{"formula": "Ca6MoO8", "sg": "Fm-3m", "xc": "r²SCAN", "heat of formation [eV atom⁻¹]": -3.0}
{"formula": "La2InTe", "sg": "Cmcm", "case": "temperature: 300", "xc": "Boltzmann equation in PET-MAD, on a structure that the potential relaxed and DFT didn't", "MLIP-BTE average phonon linewidth normalized by frequency at 300 K [%]": 0.85, "proportion of lattice thermal conductivity due to interband phonon tunnelling at 300 K (Boltzmann transport, machine-learned interatomic potential) [%]": 2.21, "relative contribution of four-phonon processes to the scattering of heat-carrying modes at 300 K, from the Boltzmann transport equation with a machine-learned potential [%]": 11.4, "phonon MFP at 50% of cumulative κL at 300 K from the Boltzmann transport equation with an MLIP [nm]": 25.2}
{"formula": "Sc2NbN3", "sg": "P-3m1", "xc": "r²SCAN", "modulus of elasticity in shear [GPa]": 174, "Young modulus [GPa]": 423}
{"formula": "AcRh6Sn4", "sg": "P-6m2", "xc": "Eliashberg theory (on r2SCAN's linear response, with PBEsol's spin-orbit correction)", "linear specific heat coefficient γel (r2SCAN, incl. any SOC correction) [mJ/(mol K²)]": 11.77, "anisotropic Eliashberg Tc (r2SCAN, with any spin-orbit correction) [K]": 0.0, "λep": 0.23, "superconducting transition temperature from isotropic Eliashberg theory [K]": 0.0, "λep⟨(ħω)²⟩ in r²SCAN, including any correction for spin–orbit coupling [meV²]": 53, "Allen-Dynes logarithmic average frequency ωln (r2SCAN, any SOC correction included) [meV]": 12.4}
{"formula": "Hf3TiN4", "sg": "R-3m", "xc": "the bands' velocities (r2SCAN, with PBEsol's spin-orbit correction)", "ħω_p (r2SCAN, incl. any SOC correction) [eV]": 6.95}
{"formula": "Cs2K2Cd3O5", "sg": "P-1", "xc": "r²SCAN", "κL along a at 300 K (BTE, r2SCAN) [W/m·K]": 0.83, "r2SCAN lattice thermal conductivity κL in the b direction at 300 K from the phonon Boltzmann equation [W/m·K]": 0.79, "c-axis phonon thermal conductivity κph at T = 300 K (Boltzmann transport equation, r²SCAN meta-GGA) [W/m·K]": 0.93, "κ-weighted median phonon MFP (r2SCAN, BTE, 300 K) [nm]": 16.5, "isotopically pure average lattice thermal conductivity at 300 K (r2SCAN, BTE) [W/m·K]": 0.87, "four-phonon scattering fraction for heat-carrying modes at 300 K from the Boltzmann transport equation with r2SCAN [%]": 13.0}
{"formula": "Li5Sn2", "sg": "R-3m", "xc": "the bands' velocities (r2SCAN, with PBEsol's spin-orbit correction)", "Drude plasma frequency calculated with r2SCAN [eV]": 4.16}
{"formula": "CuNbO3F", "sg": "P-1", "xc": "r2SCAN+U with independent particles and r2SCAN+U's gap, at 589 nm", "birefringence at 589 nm (if below the direct band gap)": 0.426, "sub-direct-gap refractive index n(589 nm)": 2.38}
{"formula": "TiCo4Al3", "sg": "I4/mmm", "xc": "r²SCAN", "bulk modulus [GPa]": 176}
{"formula": "Hf2ZrN4(001) surface", "sg": "Cmcm", "xc": "r²SCAN", "γ_surf [J/m^2]": 1.6}
{"formula": "Li3SbS4", "sg": "Pmn21", "xc": "HSE06, on the structure from r2SCAN, of the electrons alone, at long wavelengths", "HSE06 birefringence": 0.037, "n_HSE06": 1.999}
{"formula": "Ga7BN8", "sg": "Cm", "xc": "DD-r2SCANH with spin-orbit coupling", "computed energy band gap [eV]": 3.9}
{"formula": "orthorhombic dysprosium orthoaluminate", "xc": "HSE", "remark": "4f levels left out", "computed smallest valence-to-conduction band separation at the same k-point [eV]": 7.47, "computed Eg^SOC [eV]": 7.40}
{"formula": "YScB4(10-11) surface", "sg": "P6/mmm", "xc": "r²SCAN", "γ_surf [J/m^2]": 2.4}
{"formula": "Ag2NiO2", "sg": "C2/m", "xc": "r²SCAN", "remark": "the magnetic order is undecided", "maximum on-site magnetic moment [Bohr magnetons]": 0.88, "saturation magnetisation μ_0M_s [T]": 0.00, "magnitude of the spin polarisation P at the Fermi energy [%]": 0.00, "E(lowest non-FM order) − E(FM) [meV per magnetic atom]": 0.0}
{"formula": "Ca2Ge2As3P", "sg": "C2", "xc": "r2SCANh", "static relative permittivity": 22}